DFT results

HSE06 hybrid DFT predicts that rhombohedral PdGe64 [R-3m, no. 166] has a bandgap calculated with spin–orbit coupling (SOC) of 0.35 eV.
HSE06 hybrid DFT predicts that La4Gd12Al16O47 [Pm] has a bandgap calculated with spin–orbit coupling (SOC) of 2.68 eV.
HSE06 hybrid DFT gives triclinic Ge12Si12O47Te [P1, no. 1] a bandgap calculated with spin–orbit coupling (SOC) of 3.58 eV.
HSE06 hybrid DFT predicts that triclinic Gd16Si7O40As [P1, no. 1] has a bandgap calculated with spin–orbit coupling (SOC) of 2.30 eV.
HSE06 hybrid DFT predicts that tetragonal ordered Mg0.875Cd0.125O [P4/mmm, no. 123] has a bandgap calculated with spin–orbit coupling (SOC) of 3.35 eV, a theoretical density of 4.30 g/cm³ and an E_compound − E_competing phases of 67 meV per atom.
r²SCANh predicts that triclinic Ga2Be6Cd27S35 [P1, no. 1] has a bandgap calculated with spin–orbit coupling (SOC) of 1.34 eV, a theoretical density of 4.53 g/cm³ and an E_compound − E_competing phases of 50 meV per atom.
r²SCANh gives triclinic W24AsN47 [P1, no. 1] a bandgap calculated with spin–orbit coupling (SOC) of 0.91 eV, a theoretical density of 5.82 g/cm³ and an E_compound − E_competing phases of 221 meV per atom.
HSE06 hybrid DFT gives triclinic Ga3La8TlN12 [P-1, no. 2] a bandgap calculated with spin–orbit coupling (SOC) of 2.68 eV.
HSE06 hybrid DFT predicts that Ba8Zr3TiSe4S12 [Cmmm] has a bandgap calculated with spin–orbit coupling (SOC) of 0.98 eV.
HSE06+D3 gives trigonal SnSi35C36 [P3m1, no. 156] a bandgap calculated with spin–orbit coupling (SOC) of 3.10 eV, a theoretical density of 3.47 g/cm³ and an E_compound − E_competing phases of 35 meV per atom.
r²SCANh gives triclinic Al23Y11Ge2N36 [P1, no. 1] a bandgap calculated with spin–orbit coupling (SOC) of 2.13 eV, a theoretical density of 4.21 g/cm³ and an E_compound − E_competing phases of 117 meV per atom.
HSE06 hybrid DFT predicts that rhombohedral Sr3Ca4Zn8OsC16O48 [R-3, no. 148] has a bandgap calculated with spin–orbit coupling (SOC) of 2.65 eV.